Crystal  Symmetry  Functional  E_form [eV per atom]
ordered CuBr₀.₅Cl₁.₅  C2/m, no. 12  r²SCAN+rVV10  -0.70
Mn12Rh4N  P2/m  r²SCAN  -0.37
C₁₆H₁₄Cl₂O₃  P2₁, no. 4  r²SCAN+rVV10  -0.23
ordered EuI₁.₅Br₀.₅  P3m1, no. 156  r²SCAN+rVV10  -1.95
Ba3Mg2In9  Immm  r²SCAN  -0.49
ordered Zr₂.₅Ti₀.₅Zn₂  P4/mmm, no. 123  r²SCAN  -0.25
Pd-Pt-Cu compound Pd₄PtCu₃  Immm, no. 71  r²SCAN  -0.06
Sr3Th3NpN8  R-3m  r²SCAN  -1.49
C5H12MgN2O9  P-1  r²SCAN+rVV10  -1.01
Ra₂Ni(OH)₆  P2₁/c, no. 14  r²SCAN+U  -1.68
Nb-Pd-Pt compound Nb₂PdPt₃  Pmm2, no. 25  r²SCAN  -0.70
Ca2IrPd3Ge4  P-4m2  r²SCAN  -0.70
Pr2NiO4  P42/ncm  r²SCAN+U  -2.94
potassium calcium copper chloride (K₂CaCuCl₅)  Cmc2₁, no. 36  r²SCAN+rVV10  -2.10
MnFe₂(PO₄)₂·2H₂O  P-1, no. 2  r²SCAN+U  -1.87
La6P3OS2  C2/m  r²SCAN+rVV10  -2.22